First-principles data

[HSEsol] B20 PdAl, (001) in-plane biaxial strain of +2%: mean atomic volume = 14.4 Å^3/atom
[MACE-MPA-0 (machine-learned potential)] tetragonal Nb₇Pt [I4/mmm]: mean atomic volume = 17.8 Å^3/atom
[WC] monoclinic Ba₂Sr₃Pt [C2/m]: mean atomic volume = 43.9 Å^3/atom
[HISS] monoclinic YAuLi [Cm]: mean atomic volume = 20.9 Å^3/atom
[HISS] tetragonal Nb₄Ru₃Al [P4/mmm]: mean atomic volume = 16.0 Å^3/atom
[MACE-MPA-0 (machine-learned potential)] hexagonal Ca₂Cu₂PAs [P6̄m2], +1.6% [11̄00] uniaxial strain: mean atomic volume = 19.6 Å^3/atom
[SevenNet-0 (machine-learned potential)] NaRhS2 [P-3m1], +1% uniaxial strain along [11-20]: mean atomic volume = 18.5 Å^3/atom
[HSE12s] orthorhombic CaLaPdCu [Amm2]: mean atomic volume = 25.4 Å^3/atom
[DFT-r2SCAN] monoclinic Nb₁₀SnPb [C2/m], -2.25% [100] uniaxial strain: mean atomic volume = 18.6 Å^3/atom
[rev-vdW-DF2] rhombohedral BTe [R3̄m]: mean atomic volume = 20.8 Å^3/atom
[DFT (LDA)] tetragonal ZnAlBO₄ [I4̄], under 4 GPa: mean atomic volume = 9.6 Å^3/atom
[DFT-PBEsol] rhombohedral LuInSe₂ [R3m], (0001) in-plane biaxial strain of +1%: mean atomic volume = 26.6 Å^3/atom